| crystal | space group | system | functional | surface energy γ [J m⁻²] |
|---|---|---|---|---|
| In2GaP3 | P3m1 | (11-20) surface, 8.1 Å film | PBEsol | 0.67 |